DFT results

CrSn2, (0001)-cut slab, about 10 Å thick, with Mo for the outermost Cr; DFT-PBEsol; mean distance to the nearest neighbour 2.770 Å; height between the outermost atoms 7.746 Å; distance from a replaced site to the nearest atom of the rest of the film 2.670 Å
cubic Laves phase CaIr2, neutral Vac_Ca, 24-atom cell, Ca-rich; PET-OMAD-S (machine-learned potential); formation energy 3.85 eV
HfZr2N3 (space group Immm); PET-OMAD-S (machine-learned potential); volume 11.6 Å³/atom
ordered AuBr0.5I0.5 (space group Amm2), Se_Br, 1 in 8; DFT-r2SCAN; density of states within about 0.4 eV of the Fermi level 0.206 states/eV per atom
K2O (space group P-3), (0001) surface, 9.1 Å film; DFT-PBE; electron affinity 1.38 eV
zincblende mercury(II) selenide, (110) face, 4.3 Å film; r²SCAN+rVV10; ionization energy 5.56 eV; vs measured: HgSe (F-43m): ionisation energy = 5.8 eV (photoelectric threshold)
MnNbO4 (space group I-4m2), (100) face, 5.9 Å film; DFT-PBE; surface energy 0.52 J/m2
ordered Ga0.75Al0.25P0.5As0.5 (space group P3m1), neutral Vac_Ga (site 3 of 3), 32-atom cell; DFT-PBEsol (remark: doubtful: the moment doesn't fit the electron count, so bands are partly filled on this k-mesh); net spin moment of the cell 0.665 μB; largest spin moment on one atom 0.086 μB
silver orthovanadate (Ag3VO4) (space group P-1), Cl_O (3-fold site), 1 in 16; DFT-r2SCAN; calculated widest gap near the Fermi level 0.933 eV; calculated gap between filled and empty levels 0.000 eV
PbZnO2 (space group P4mm), sheet, 1 layer; DFT-r2SCAN; hole mass (harmonic mean over directions) 0.551 m_e
TiWCN (space group P3m1), (11-20) face, 8.6 Å film; DFT (LDA); density of states within about 0.2 eV of the Fermi level 0.670 states/eV per atom
ordered Sn0.5Si0.5O2 (space group Cmmm); MACE-MPA-0+D3(BJ) (machine-learned potential); volume 10.1 Å³/atom
HfTiBN (space group R3m), neutral Vac_Ti, 28-atom cell; AM05; density of states within about 0.4 eV of the Fermi level 0.301 states/eV per atom
dibismuth tritelluride (Bi2Te3) (space group R-3m), 2D sheet, 2 layers; HSE06@PBE; ionization energy 5.08 eV; vs measured: Bi2Te3 (R-3m): ionisation energy = 5.3 eV (photoemission threshold)
Al3In2GaTe3Se3, 2D sheet; PET-OMat-S (machine-learned potential); energy of mixing from In5GaTe3Se3 and Al5GaTe3Se3 as such sheets -15.22 meV/atom
ordered Ta0.5Nb0.5SSe (space group C2/m), 2D sheet, 1 layer; DFT-PBE; density of states within about 0.2 eV of the Fermi level 0.532 states/eV per atom
ordered In0.5Ga0.5Se0.5Te0.5 (space group R3m); LAK (remark: doubtful: it includes the strain energy of another functional's geometry); formation energy -0.49 eV/atom
FeSe (space group P63/mmc), (10-10) surface, 6.4 Å film; DFT-PBEsol; density of states within about 0.2 eV of the Fermi level 1.235 states/eV per atom; spin polarisation near the Fermi level -48.89 %; largest spin moment on one atom 1.784 μB
Li2PNO6 (space group R32), Mn_Li, 1 in 8; DFT-PBE; lattice constant a 4.936 Å; lattice constant c 15.66 Å; mean distance from the doped site to its 6 nearest neighbours 2.201 Å; change in volume per atom 0.004 %
ordered Ge0.5Si0.5O2 (space group P-42_1m), (100) face, 4.3 Å film; vdW-DF-C09; ionization energy 8.64 eV
TiSiN2O (space group Cc), (010) face, 8.7 Å film; PW91 (remark: doubtful: it includes the strain energy of another functional's geometry); surface energy 1.60 J/m2
CoNiSi4 (space group Pmmn), (100) face, 7.5 Å film; DFT-PBEsol; density of states within about 0.2 eV of the Fermi level 0.406 states/eV per atom
ordered WSe1.5Te0.5 (space group P3m1), As_Se (site 3 of 3), 16.7% As; DFT-PBE (remark: doubtful); net spin moment of the cell 0.073 μB; largest spin moment on one atom 0.046 μB
Zr4CuHg (space group P4/mmm), neutral Vac_Cu, 24-atom cell, from the pure elements; PET-OMat-S (machine-learned potential); formation energy 1.21 eV
HfZrS4 (space group P21/m), In substituting for Zr, 1 in 4; DFT-r2SCAN (remark: doubtful: it includes the strain energy of another functional's geometry); substitution energy 4.93 eV
Ti3CN2 (space group I4/mmm), (001) face, 6.4 Å film; DFT-r2SCAN; density of states within about 0.2 eV of the Fermi level 0.313 states/eV per atom
RuIr (space group P4/mmm), (110) surface, 7.7 Å film; DFT (LDA) (remark: doubtful: it includes the strain energy of another functional's geometry); surface energy 3.61 J/m2
BiSbTe3, neutral Bi_Sb in a sheet, 20-atom cell; DFT-PBEsol; electron affinity 4.34 eV
Mo2SeTe3 (space group P3m1), neutral Te vacancy (site 3 of 3), 24-atom cell; vdW-DF-C09 (remark: doubtful); net spin moment of the cell 0.121 μB; largest spin moment on one atom 0.041 μB
MgAg2 (space group Immm), (001) face, 17.7 Å film; DFT (LDA); work function 4.52 eV
MoP (space group P3m1), Cl substituting for P, 1 in 18; DFT-r2SCAN; lattice constant a 3.239 Å; lattice constant c 3.188 Å; mean distance from the doped site to its 6 nearest neighbours 2.503 Å; change in volume per atom 0.376 %
TiGeSi (space group Fdd2), (010) face, 8.6 Å film; DFT-r2SCAN; calculated band gap 0.00 eV